Calculated properties

We ran DFT (r2SCAN) on InGaTe2 (I222) (remark: doubtful: the cell and its end members may not have kept one structure) and found that its mixing energy relative to InTe and GaTe in the I4/mcm structure is 6.841 meV atom⁻¹.

When tetragonal ordered In0.25Ga0.75Te (I-42m) is calculated with PET-MAD-S 1.6 (machine-learned potential) (remark: doubtful: the cell and its end members may not have kept one structure), the mixing energy relative to InTe and GaTe in the I4/mcm structure is 27.52 meV atom⁻¹.